## alpha-quartz SiO2 [P3221], P on Si's site next to S on O's site, in its lowest form at each charge
HSE06 hybrid DFT results
remark: the pair may not be bound; the supercell may bias an open shell's anisotropy; not checked against measurements
Fermi level above E$_{V}$ at which the stable charge state changes between +2 and +1, for a hydrostatic volume change of -1.5%: 0.064 eV
Fermi level above E$_{V}$ at which the stable charge state changes between +2 and +1, with -2% biaxial strain in the (001) plane: 0.125 eV
Fermi level above E$_{V}$ at which the stable charge state changes between +2 and +1, for the lowest-energy defect orientation at -1% strain under uniaxial stress along [100]: 0.056 eV
Fermi level above E$_{V}$ at which the stable charge state changes between +2 and +1, for the lowest-energy defect orientation at +1% strain under uniaxial stress along [100]: 0.003 eV

## 4H-SiC [P6$_{3}$mc], Cl-on-C substitution adjacent to a vanadium-on-Si substitution, most stable configuration of each charge state
HSE06 hybrid DFT results
remark: the spin is unsure; not checked against measurements
Fermi level above E$_{V}$ at which the stable charge state changes between +2 and +1, for a hydrostatic volume change of -1.5%: 2.210 eV
Fermi level above E$_{V}$ at which the stable charge state changes between +2 and +1, for a hydrostatic volume change of +1.5%: 2.149 eV
Fermi level above E$_{V}$ at which the stable charge state changes between +2 and +1, with -2% biaxial strain in the (001) plane: 2.148 eV
Fermi level above E$_{V}$ at which the stable charge state changes between +2 and +1, with +2% biaxial strain in the (001) plane: 2.008 eV
Fermi level above E$_{V}$ at which the stable charge state changes between +2 and +1, for the lowest-energy defect orientation at -1% strain under uniaxial stress along [100]: 2.113 eV
Fermi level above E$_{V}$ at which the stable charge state changes between +2 and +1, for the lowest-energy defect orientation at +1% strain under uniaxial stress along [100]: 2.122 eV

## monoclinic HfO$_{2}$ [P2$_{1}$/c], Si-W pair (Si$_\text{Hf}$–W$_\text{Hf}$), most stable configuration of each charge state
HSE06 hybrid DFT results
remark: the supercell may bias an open shell's anisotropy; its two charges lie on unlike sites or axes; not checked against measurements
Fermi level above E$_{V}$ at which the stable charge state changes between +1 and 0, for a hydrostatic volume change of -1.5%: 3.894 eV
Fermi level above E$_{V}$ at which the stable charge state changes between +1 and 0, for a hydrostatic volume change of +1.5%: 3.830 eV
Fermi level above E$_{V}$ at which the stable charge state changes between +1 and 0, with +2% biaxial strain in the (001) plane: 3.754 eV
thermodynamic transition level ε(+1/0) relative to the valence band maximum, uniaxial stress along [100] giving -1% strain: 3.888 eV
thermodynamic transition level ε(+1/0) relative to the valence band maximum, uniaxial stress along [100] giving +1% strain: 3.823 eV

## zinc-blende GaP [F-43m], Ru on Ga's site, in its lowest form at each charge
HSE06 hybrid DFT results
remark: not checked against measurements
Fermi level above E$_{V}$ at which the stable charge state changes between +1 and 0, for a hydrostatic volume change of -1.5%: 0.857 eV
Fermi level above E$_{V}$ at which the stable charge state changes between +1 and 0, for a hydrostatic volume change of +1.5%: 0.872 eV
charge transition level ε(+1/0) relative to the VBM at -2% biaxial strain in the (001) plane, most favorable defect orientation: 0.690 eV
charge transition level ε(+1/0) relative to the VBM at +2% biaxial strain in the (001) plane, most favorable defect orientation: 0.667 eV
Fermi level above E$_{V}$ at which the stable charge state changes between +1 and 0, for the lowest-energy defect orientation at -1% strain under uniaxial stress along [110]: 0.785 eV
Fermi level above E$_{V}$ at which the stable charge state changes between +1 and 0, for the lowest-energy defect orientation at +1% strain under uniaxial stress along [110]: 0.782 eV

## beta-Si$_{3}$N$_{4}$, B-Ti pair (B$_\text{Si}$–Ti$_\text{Si}$), most stable configuration of each charge state
HSE06 hybrid DFT results
remark: the pair may not be bound; the supercell may bias an open shell's anisotropy; not checked against measurements
Fermi level above E$_{V}$ at which the stable charge state changes between -1 and -2, for a hydrostatic volume change of -1.5%: 4.157 eV
Fermi level above E$_{V}$ at which the stable charge state changes between -1 and -2, for a hydrostatic volume change of +1.5%: 4.003 eV
Fermi level above E$_{V}$ at which the stable charge state changes between -1 and -2, with -2% biaxial strain in the (001) plane: 4.180 eV
Fermi level above E$_{V}$ at which the stable charge state changes between -1 and -2, with +2% biaxial strain in the (001) plane: 3.951 eV
Fermi level above E$_{V}$ at which the stable charge state changes between -1 and -2, for the lowest-energy defect orientation at -1% strain under uniaxial stress along [100]: 4.078 eV
Fermi level above E$_{V}$ at which the stable charge state changes between -1 and -2, for the lowest-energy defect orientation at +1% strain under uniaxial stress along [100]: 4.049 eV

## diamond cubic Si, Au-C pair (Au$_\text{Si}$–C$_\text{Si}$), most stable configuration of each charge state
HSE06 hybrid DFT results
remark: the spin is unsure
Fermi level above E$_{V}$ at which the stable charge state changes between 0 and -1, for a hydrostatic volume change of -1.5%: 0.617 eV
Fermi level above E$_{V}$ at which the stable charge state changes between 0 and -1, for a hydrostatic volume change of +1.5%: 0.610 eV
charge transition level ε(0/-1) relative to the VBM at -2% biaxial strain in the (001) plane, most favorable defect orientation: 0.654 eV
charge transition level ε(0/-1) relative to the VBM at +2% biaxial strain in the (001) plane, most favorable defect orientation: 0.553 eV
Fermi level above E$_{V}$ at which the stable charge state changes between 0 and -1, for the lowest-energy defect orientation at -1% strain under uniaxial stress along [110]: 0.611 eV
Fermi level above E$_{V}$ at which the stable charge state changes between 0 and -1, for the lowest-energy defect orientation at +1% strain under uniaxial stress along [110]: 0.591 eV

## cubic In$_{2}$O$_{3}$, Zn-F pair (Zn$_\text{In}$–F$_\text{i}$), most stable configuration of each charge state
HSE06 hybrid DFT results
remark: the pair may not be bound; the supercell may bias an open shell's anisotropy; not checked against measurements
Fermi level above E$_{V}$ at which the stable charge state changes between -1 and -2, for a hydrostatic volume change of -1.5%: 1.697 eV
Fermi level above E$_{V}$ at which the stable charge state changes between -1 and -2, for a hydrostatic volume change of +1.5%: 1.692 eV
charge transition level ε(-1/-2) relative to the VBM at -2% biaxial strain in the (001) plane, most favorable defect orientation: 1.718 eV
charge transition level ε(-1/-2) relative to the VBM at +2% biaxial strain in the (001) plane, most favorable defect orientation: 1.691 eV
Fermi level above E$_{V}$ at which the stable charge state changes between -1 and -2, for the lowest-energy defect orientation at -1% strain under uniaxial stress along [110]: 1.706 eV
Fermi level above E$_{V}$ at which the stable charge state changes between -1 and -2, for the lowest-energy defect orientation at +1% strain under uniaxial stress along [110]: 1.722 eV

## calcium fluoride CaF$_{2}$ [Fm$\bar{3}$m], O-O pair (O$_\text{F}$–O$_\text{F}$), most stable configuration of each charge state
HSE06 hybrid DFT results
remark: the supercell may bias an open shell's anisotropy; not checked against measurements
Fermi level above E$_{V}$ at which the stable charge state changes between +1 and 0, for a hydrostatic volume change of -1.5%: 4.316 eV
Fermi level above E$_{V}$ at which the stable charge state changes between +1 and 0, for a hydrostatic volume change of +1.5%: 4.381 eV
charge transition level ε(+1/0) relative to the VBM at -2% biaxial strain in the (001) plane, most favorable defect orientation: 4.165 eV
charge transition level ε(+1/0) relative to the VBM at +2% biaxial strain in the (001) plane, most favorable defect orientation: 4.209 eV
Fermi level above E$_{V}$ at which the stable charge state changes between +1 and 0, for the lowest-energy defect orientation at -1% strain under uniaxial stress along [110]: 4.333 eV
Fermi level above E$_{V}$ at which the stable charge state changes between +1 and 0, for the lowest-energy defect orientation at +1% strain under uniaxial stress along [110]: 4.322 eV